Computed values

Ag2 B1 C1 (#187) by DFT-PBEsol (remark: doubtful: the cell and its end members may not have kept one structure) → energy relative to the composition-weighted average of AgB and AgC in their P63/mmc forms -100.2 meV per atom